- Hg8Cd3RhTe8S4 [No. 8]: r2SCAN+rVV10 ΔE_f -0.2 eV atom⁻¹
- Sr4(CN2)N2 [No. 62]: r²SCAN electron effective mass for density of states calculations 0.47 mₑ, hole DOS mass 8.52 mₑ, closest approach in energy of the next band to the lowest conduction band in the vicinity of the CBM 0.33 eV, m*_e along the lightest axis 0.39 mₑ, heaviest principal electron mass 0.57 mₑ, absolute CBM offset between spin channels 0.00 eV
- molybdenum iridium boride (Mo2IrB2) [No. 58], (221) surface plane: r²SCAN E_surf 2.5 J m-2
- CuAu-ordered InGaSb2 [P-4m2], (100) surface: r2SCAN+rVV10 E_surf 0.6 J m-2